Task: estimate the r2SCAN+rVV10 result for an O atom (bonded to S) of intact adsorbed MeSO3H on am-Al₂O₃ with a surface OH concentration of 7.2 per nm² (surface coverage 0.90 nm⁻²) (remark: one small patch, and a learned potential made the glass; the surface is metastable, as it has a lower form; at best metastable, as a reacted form is lower).
Answer: interatomic distance between bonded O and S atoms 1.42 angstrom and height relative to the topmost heavy atom of the surface before adsorption 2.2 angstrom

Task: estimate the LDA result for rutile TiO2 with 1 Y for Ti and 1 V for Ti in 8 formula units (lowest arrangement found, stress-free, space group Cm, the ideal rutile cell's axes a ≤ b) (remark: not checked against measurements; functionals give different forms of the rutile cell; undoped rutile TiO2 comes out much too soft; includes local shifts around the defects).
Answer: mean polar off-centring of titanium along the a axis 0.001 angstrom, average polar displacement of Ti along b 0.001 angstrom and average polar displacement of Ti along c 0.008 angstrom

Q: What does LAK give for the La-Sn compound La₃Sn₄ in Cmcm (r²SCAN geometry, a < b < c setting)?
A: The mean Fermi velocity vF is 4.40 ×10⁵ m/s.

Q: What does RPBE + harmonic transition-state theory on rescaled r2SCAN geometries and vibrations give for Cl diffusing interstitially in Rh-Al compound RhAl in Pm3̄m (at 1 bar Cl₂, assuming a dilute solution and no compound formation) (remark: not checked against measurements; the small cell strains the interstitial, raising its energy; the small cell strains the saddle, raising its energy)?
A: The log10 P (permeability in atoms/m/s, T = 100 °C) is -79.8, the log10 P (permeability in atoms/m/s, T = 400 °C) is -36.4 and the log10 P (permeability in atoms/m/s, T = 800 °C) is -16.2.

Q: What does r2SCAN + transition-state theory give for hydrogen interstitial (H_i) in amorphous In-Ga oxide with In:Ga = 1:1 (structure 2, 180 atoms per cell) (remark: a learned potential made the glass; the activation energy is too high, to judge by measurements)?
A: The Ea from an Arrhenius fit of the defect diffusivity over 100–400 °C, charge state +1 is 1.21 eV and the lg(D0 / cm² s⁻¹), charge state +1, Arrhenius fit over 100–400 °C is -1.8.

Task: estimate the r2SCAN+SOC result for the Sr-Mg-Pd compound SrMg₂Pd in Cmcm (geometry optimized at the r²SCAN level, axis convention a < c < b).
Answer: resistivity–mean free path product for transport along a, constant-λ approximation 15.3 ×10⁻¹⁶ Ω m², ρλ along the b axis at constant λ 25.8 ×10⁻¹⁶ Ω m², ρ₀λ product along c (constant mean free path approximation) 11.9 ×10⁻¹⁶ Ω m² and resistivity × mean free path (constant MFP, based on direction-averaged conductivity) 15.9 ×10⁻¹⁶ Ω m²

Task: estimate the HSE06+rVV10 on r2SCAN+rVV10 geometries result for single Sr atom on freestanding pristine monolayer 1H-MoS₂ (remark: not checked against measurements; assumes that the spin changes freely).
Answer: out-of-plane migration barrier through the layer from the landing site 8.45 eV

Task: estimate the B3LYP-D4/C-PCM result for Si–O bond rupture by aqueous HF₂⁻ attack on borosilicate glass modeled as the Si(OH)₃–OB(OH)₃⁻ cluster (3 additional explicit water molecules, 1 M etchant, associative mechanism) (remark: this method missed its lab check; continuum solvation is poor at so high a charge).
Answer: Gibbs free energy increase at 25 °C between the two points that define the ωB97M-V barrier 66.3 kJ/mol

Q: What does transition-state theory on RPBE with r2SCAN+rVV10's prefactor give for an isolated Ru adatom on Cu(110) under 3% biaxial compressive strain (remark: not checked against measurements; the adatom is metastable, as it's lower once it enters or rearranges the surface; the prefactor is assumed, and may be tenfold off)?
A: The single-path rate of place exchange between adatom and surface atom at 25 °C is 3.8e+09 s⁻¹, the single-path rate of place exchange between adatom and surface atom at 100 °C is 1.4e+10 s⁻¹ and the single-path rate of place exchange between adatom and surface atom at 250 °C is 6.3e+10 s⁻¹.

Task: estimate the r²SCAN result for an excess Ba atom dissolved in methylated organosilicate (SiCOH), one –CH3 per Si (in the +1 charge state, mean over the most stable site of each cell) (remark: the glass is a bond-switching model).
Answer: Bader effective charge of Ba, positive for electron loss 1.20 e and spin moment of the whole cell (N↑ − N↓) 1 Bohr magnetons

Task: estimate the HSE06 on r2SCAN geometries result for an O atom (bonded to 4 In; 3.14 Å from the defect) at an O vacancy holding one H (charge +1; as H on metal; the missing O was bonded to 3 In; nearest metals In at 2.0 Å, In at 2.2 Å, In at 2.5 Å, In at 3.2 Å and In at 3.7 Å) in amorphous In2O3 (remark: such values missed their lab check; a learned potential made the glass).
Answer: ¹⁷O quadrupolar coupling constant C_Q -2.27 MHz

Task: estimate the PBEsol on HSE06 geometries result for a P–vacancy defect pair (P_Si–V_Si) in zinc-blende Si₀.₅Ge₀.₅ (an ordered alloy, charge 0, spin 1/2, about C1 symmetry, nucleus: Si with 4 Ge at 2.40 to 2.41 Å, 2.4 Å from the atom with the most spin) (remark: the ground state is unsure).
Answer: Voronoi atomic spin population ρ 0.042 electrons

Task: estimate the B3LYP-D4/C-PCM result for the intermediate in the aqueous cleavage of the Si-C bond of Si(OH)3-CH3 (a cluster model of a low-k organosilicate) by water (3 further explicit waters, in pure water, associative path; at this point: adduct).
Answer: r(Si–C_leaving) 1.888 angstrom

Task: estimate the r2SCAN with HSE06 band edges result for Mo on Si's site in HfSiO4 in I41/amd (remark: such peaks were too low in GaN).
Answer: Eem (radiative h⁺ capture, initial charge 0) 2.72 eV

Q: What does r2SCAN+rVV10 give for a bilayer of α-In2Se3-type In2S3 (fourfold side down) in AbBcA CaAbC stacking (sites lettered from the bottom, anions in capitals) (remark: not checked against measurements; rough, as the gap is nearly or fully closed; a layer's own planes slip at some shifts, so it may keep its form only by symmetry)?
A: The calculated band gap Eg is 0.10 eV.

Task: estimate the LDA result for polar orthorhombic (Pca21) ZrO2 with Sc on 6.25% of the cation sites and compensating vacancies on 1.56% of the O sites (clamped to the polar phase's (001) plane at 0% biaxial strain, in its own lowest orientation, one quasi-random Zr30Sc2O63 cell) (remark: not checked against measurements).
Answer: energy relative to the polar orthorhombic Pca2_1 film 0.0 meV per formula unit

Q: What does transition-state theory on rev-vdW-DF2//r2SCAN+rVV10 give for the reaction [C5H7O2]* + Ti(NMe2)4 → NMe2* + [C5H7O2]Ti(NMe2)3 (Ti(NMe2)4 = tetrakis(dimethylamido)titanium) at a full inhibitor layer of acetylacetone (enol) (bound by Hacac + NH2* → C5H7O2* + NH3; 3.4 per nm²), less one molecule per cell, on amorphous Si3N4 with 4.3 NH2 and 4.3 NH per nm² (1.16 nm² cell, gas at 10 Pa) (remark: not checked against measurements; from a constrained structure, not a true saddle; its edge-sharing tetrahedra may be unusually reactive; one patch of a glass that a learned potential made; the slab has a lower form; with estimated vibrations)?
A: The log10 k_fwd (k_fwd in s⁻¹, adsorbed reactant) at 250 °C is -25.0.

Task: estimate the HSE06+rVV10 on r2SCAN+rVV10 geometries result for one Zn atom on free-standing monolayer 1H-WS2 with two S vacancies, one in each face and as close as they can be (remark: the same calculation in r2SCAN+rVV10 missed its lab check).
Answer: E_bind at the most favourable binding site, free-atom reference, positive when bound 0.28 eV, transition-state energy for penetration relative to the free atom 2.99 eV, energy at the most stable site relative to an adatom on the pristine sheet -0.09 eV and energy at the through-sheet saddle point with respect to an adatom on the defect-free sheet 3.19 eV

Q: What does r2SCAN+rVV10 give for the reaction O-H* + Hf(NMe2)4 → O-Hf(NMe2)3* + HNMe2 (Hf(NMe2)4 = tetrakis(dimethylamido)hafnium) at a full inhibitor layer of aniline (bound by aniline + OH* → C6H6N* + H2O; 4.2 per nm²), less one molecule per cell, on Cu2O(100) with 5.6 bridging OH per nm² (a model of copper's native oxide) (1.43 nm² cell)?
A: The Bader atomic charge of the O atom taking part in the reaction, at the transition state is -1.17 e, the Bader atomic charge of the H atom taking part in the reaction, at the transition state is 0.49 e, the Bader atomic charge of the Hf atom taking part in the reaction, at the transition state is 2.42 e and the Bader atomic charge of the N atom taking part in the reaction, at the transition state is -1.25 e.

Q: What does ωB97M-V//ωB97X-D3(BJ) give for gaseous Mo(CO)4(PH3) (name: tetracarbonyl(phosphine)molybdenum)?
A: The proportion of C 2p character in the extra electron's orbital in the optimised anion structure is 38 %, the proportion of Mo 4d character in the extra electron's orbital in the optimised anion structure is 22 %, the proportion of O 2p character in the extra electron's orbital in the optimised anion structure is 15 %, the proportion of Mo 5s character in the extra electron's orbital in the optimised anion structure is 5 %, the portion of the geometry-optimised anion's extra-electron orbital falling outside the shells occupied in the free atoms is 8 % and the rms radius of the added electron's orbital at the anion equilibrium geometry is 2.2 angstrom.

Q: What does HSE06-D3(BJ)//r2SCAN+rVV10 give for the reaction HfCp(NMe2)3 → Hf(C5H5)(NMe2)2* + NMe2* (dissociative adsorption) on bare monoclinic HfO₂(1̄11) (surface supercell of 1.31 nm²) (remark: not checked against measurements)?
A: The product energy referenced to the separated reactants is -3.14 eV and the energy change from the separated reactants to the product, at the best site located is -4.19 eV.

Q: What does RPBE on r2SCAN+rVV10 geometries give for one Cu atom on a free-standing 1H-WS₂ sheet with an O impurity on one S site of the upper surface (remark: the same calculation in r2SCAN+rVV10 missed its lab check)?
A: The E_bind at the most favourable binding site, free-atom reference, positive when bound is 0.52 eV, the transition-state energy for penetration relative to the free atom is 4.73 eV, the energy at the most stable site relative to an adatom on the pristine sheet is 0.02 eV and the energy at the through-sheet saddle point with respect to an adatom on the defect-free sheet is 5.27 eV.

Q: What does RPBE//r2SCAN+rVV10 give for the etch step H2O2(g) → H2O (near the surface, with no covalent bond to it) + O (on a further Si and a further Si), with the surface's Si-Si parted (the first reaction of H2O2 near the Si-Ge back bond of (*Ge)2(*GeH)SiH; Ge in place of three of the site's Si neighbours) on Si(100)-(2×1):H with one H on each dimer atom (cell area 1.18 nm²) (remark: not checked against measurements)?
A: The adsorption energy before reaction (negative if bound) is 0.15 eV and the energy of reaction, separated reactants to product is -3.95 eV.

Q: What does r2SCAN-D4//ωB97X-D3(BJ) give for the gas-phase ligand exchange NbBr5 + AlCl3 → NbBr4Cl + AlBrCl2 (remark: not checked against measurements)?
A: The ΔH_rxn at 298 K is 0.9 kJ/mol.

Q: What does PBE0-D3(BJ)//ωB97X-D3(BJ) give for the gas-phase dissociative ionization e⁻ + ClF5 → ClF4⁺ + F + 2 e⁻ (remark: not checked against measurements)?
A: The 0 K thermochemical threshold energy is 12.77 eV.

Task: estimate the transition-state theory on r2SCAN+rVV10 result for the reaction [C6H5N]H* + Ru(EtCp)2 → [C6H5N]Ru(EtCp)* + EtCpH (Ru(EtCp)2 = bis(ethylcyclopentadienyl)ruthenium) at a full inhibitor layer of aniline (bound by aniline → C6H6N* + ½ H2; 2.6 per nm²) on clean Mo(110) surface (1.54 nm² periodic slab, gas held at 10 Pa) (remark: not checked against measurements; with estimated vibrations).
Answer: log10(net TOF / s⁻¹) at 150 °C, without competing reactions -33.1, log10(net TOF / s⁻¹) at 250 °C, without competing reactions -27.1 and log10(net TOF / s⁻¹) at 350 °C, without competing reactions -23.0

Q: What does LDA give for Pca2₁ ZrO₂ with Al on 3.12% and Ta on 3.12% of the cation sites (0 GPa, one Zr₃₀AlTaO₆₄ quasirandom supercell, spatially uniform +P to −P switching, tetragonal pathway) (remark: the same calculation in r2SCAN+rVV10 missed its lab check; real films switch at far lower fields)?
A: The ideal coercive field from the steepest point of the switching energy profile, forward is 8.9 MV/cm and the intrinsic coercive field from the maximum slope of the switching path, backward is 9.6 MV/cm.

Task: estimate the unimolecular rate theory on ωB97M-V//PBE0-D3(BJ) result for gaseous Zn(C2H5)(hfac) (10 Pa in 100 Pa of N2, hfac: hexafluoroacetylacetonate) (remark: this method missed its lab check on main-group rates).
Answer: log10 of the total first-order rate constant for one-step unimolecular decomposition, in s⁻¹, at 100 °C -15.5, log10 of the total first-order rate constant for one-step unimolecular decomposition, in s⁻¹, at 200 °C -9.6, log10 of the total first-order rate constant for one-step unimolecular decomposition, in s⁻¹, at 300 °C -5.6, log10 of the total first-order rate constant for one-step unimolecular decomposition, in s⁻¹, at 400 °C -2.5 and T at which k_uni,tot = 0.01 s⁻¹ (one-step decomposition) 415 °C

Q: What does harmonic transition-state theory on RPBE//rev-vdW-DF2 give for the Pt(CH₃)₂(CO)₂* → Pt(CH₃)₂(CO)* + CO* step on the Si-terminated PtSi(011) surface, indexed with b < a < c (remark: it probably has a faster way to split)?
A: The log10 of the forward rate constant in s⁻¹ at 200 °C is 6.5, the log10 of the forward rate constant in s⁻¹ at 300 °C is 7.6, the log10 of the forward rate constant in s⁻¹ at 400 °C is 8.4, the log10 of the reverse rate constant in s⁻¹ at 300 °C, per site at unit coverages is 6.0 and the log10 of the reactive sticking coefficient at 300 °C is -8.8.

Q: What does ωB97X-D3(BJ) give for gaseous BaS⁻ (doublet, anion of: barium monosulfide)?
A: The Ba partial atomic charge (Hirshfeld) is -0.08 e, the S partial atomic charge (Hirshfeld) is -0.92 e, the Hirshfeld spin population ρ_spin(Ba) is 0.99 and the Hirshfeld spin population ρ_spin(S) is 0.01.

Task: estimate the DD-PBE0 result for nitrogen substituting for oxygen in amorphous indium gallium zinc oxide (In:Ga:Zn = 1:3:2) (O position with an original first shell of Ga at 1.84 Å, Zn at 1.88 Å and In at 2.22 Å, EC − EF = 0, w.r.t. ½N₂ and ½O₂) (remark: a learned potential made the glass; not checked against measurements, and a related check on crystals missed; one site in one model).
Answer: energy required to form the defect in charge state +1 6.76 eV and energy required to form the defect in charge state -1 2.65 eV

Task: estimate the r2SCAN+rVV10 result for lone aluminum atom on a free-standing one-layer 1H-WS₂ membrane with one missing S atom in the top face (binding site reached from above the sheet) (remark: this method missed its lab check).
Answer: z − z_mid, with z_mid the mid-plane of the sheet 2.02 angstrom